## PtSi3P2 (space group P1)
r²SCAN results
remark: signs depend on the cell's orientation
purely electronic Pockels coefficient r12: 1.26 pm/V
purely electronic Pockels coefficient r61: 1.14 pm/V
purely electronic Pockels coefficient r21: 0.61 pm/V
purely electronic Pockels coefficient r41: -0.49 pm/V
purely electronic Pockels coefficient r52: -0.53 pm/V
purely electronic Pockels coefficient r62: 0.60 pm/V